Formula	Symmetry	System	Theory	Remark	Result
rutile TiO2 with 1 Ga for Ti and 1 interstitial H in 16 formula units	-	lowest arrangement found, stress-free, space group P1, the ideal rutile cell's axes a ≤ b, single domain at 0 K and fixed strain	LDA	the same calculation in r2SCAN+rVV10 missed its lab check; the rutile cell can't hold a distortion that may lower it; functionals disagree over twofold along one direction; undoped rutile TiO2 comes out much too soft	minimum principal static relative permittivity 108; median eigenvalue of the static permittivity tensor εs 135; highest principal value of the static permittivity tensor 231
α-GaN	-	titanium-for-gallium substitution	r2SCAN	-	unpaired-spin count for q = +1 0.0; unpaired-spin count for q = 0 1
gas-phase ion-pair formation e⁻ + dmbd → CH3C(CH2)CCH2⁺ + CH3⁻ + e⁻	-	parent molecule: 2,3-dimethyl-1,3-butadiene	r2SCAN-D4//ωB97X-D3(BJ)	not checked against measurements	thermodynamic energy threshold E_thr at 0 K 10.97 eV
bare Si(100), with buckled dimers (p(2×2))	-	C atom (bonded to 2 H, N and C; one of 2 alike) of intact adsorbed SiH3(NEt2), coverage 0.85 per nm²	PBEsol ΔSCF on r2SCAN+rVV10 geometries	not checked against measurements; at best metastable, as a reacted form is lower	core-level C 1s binding-energy shift (relative to C bonded to 2 H, N and C in gaseous SiH3(NEt2)) -0.50 eV
O vacancy in amorphous In–Ga–O with a cation ratio In:Ga of 3:1	-	180-atom sample no. 7, Fermi level at the conduction band minimum, against ½O2	HISS	a learned potential made the glass; not checked against measurements	E_f at the most stable site (q = +2) 2.38 eV; E_f at the most stable site (q = 0) 2.70 eV
gaseous InMe2(iBu)	-	name: isobutyldimethylindium	ωB97X-D3(BJ)	-	q_Hirshfeld(In) 0.57 e; q_Hirshfeld per Me ligand -0.21 e; Hirshfeld charge on the isobutyl ligand -0.16 e
monoclinic ZrO2	P2_1/c, monoclinic	chromium-for-zirconium substitution, in its lowest form at each charge	DD-r2SCAN	not checked against measurements	trace of the relaxation volume tensor for q = -1, EF at the VBM -1.8 Å3; trace of the relaxation volume tensor for q = -1, EF at the CBM -2.1 Å3
a free-standing (0001) film of 6 cation layers cut from wurtzite (P63mc) AlN	-	2×2 cell, with 2 × (Cl⁻ added on the positive face and H⁺ added on the negative face) per 33 Å² cell	PBEsol on r2SCAN+rVV10 geometries	not checked against measurements; sensitive to the arrangement of H	vacuum level on the side the polarization points toward minus that on the opposite side -0.81 eV